Calculated properties

According to r2SCAN+rVV10, a substrate-free HfO₂ film 6 cation layers thick, cut parallel to the (100) plane of the cubic Fm-3m crystal (25 Å² surface cell, 2 H₂O added to each of the top and bottom faces) (remark: not checked against measurements; the film left that phase as it relaxed, and what it became depends on the search) has an excess stress per surface in the direction of the 5.04 Å cell edge (positive values tensile) of -0.62 N/m, a half the slab's total excess 2D stress perpendicular to the 5.04 Å lattice vector (tensile positive) of -2.16 N/m and an absolute in-plane excess shear stress per surface parallel to the 5.04 Å cell edge of 1.28 N/m. According to r2SCAN+rVV10, a vacuum-separated Hf₀.₅Zr₀.₅O₂ (001) slab containing 6 cation planes and constructed from the non-centrosymmetric orthorhombic structure (space group Pca2_1) (polar axis c, Hf and Zr in alternate planes, with 2 × (O replaced by NH) on each face per 26 Å² cell, faces named by its polarization as cut) (remark: not checked against measurements; the film left that phase as it relaxed, and what it became depends on the search) has an excess stress per surface in the direction of the 5.04 Å cell edge (positive values tensile) of -2.18 N/m, a half the slab's total excess 2D stress perpendicular to the 5.04 Å lattice vector (tensile positive) of 1.40 N/m and an absolute in-plane excess shear stress per surface parallel to the 5.04 Å cell edge of 4.43 N/m.